Ca5Y2O8 in C2/m was studied in r²SCAN, where its formation energy from the elements equals -3.38 eV atom⁻¹.